DFT results

crystal; symmetry; theory; result
TiCo₃Al₂; P4/mmm; DFT-PBEsol; total magnetic moment per atom 0.07 μB/atom
LaIrAl₃; I4mm; vdW-DF-C09; average volume per atom 20.0 Å³ per atom